TASK predicts that TiTaSn [I4/mmm, No. 139] has an electronic density of states near the Fermi level (within about 0.2 eV) of 0.493 states/eV per atom.
r²SCAN gives the (110) surface of FeRhPdZn [F-43m] (8.4 Å film) an electronic density of states near the Fermi level (within about 0.2 eV) of 0.459 states/eV per atom and a largest atomic spin magnetic moment of 3.498 Bohr magnetons.
GGA-PBEsol predicts that half-Heusler TiNiSb has an electronic density of states near the Fermi level (within about 0.2 eV) of 1.204 states/eV per atom and a mean Fermi velocity ⟨vF⟩ of 2.330 10⁵ m/s.
HSE predicts that the CaIrInGa₂Al (001) surface [Pmma, No. 51] (slab thickness = 7.1 Å) has an electronic density of states near the Fermi level (within about 0.2 eV) of 0.709 states/eV per atom.